Calculated properties

With ωB97M-V//r²SCAN+rVV10 with a CCSD(T) cluster correction, we obtain for the reaction Si-H* + aniline → Si-NHPh* + H2 on α-cristobalite SiO₂(101) surface with 4.9 Si-H groups per nm² (in-plane cell area 1.63 nm²) (remark: r2SCAN+rVV10 missed its lab check on barriers) a transition-state energy relative to the separated reactants of 1.56 eV.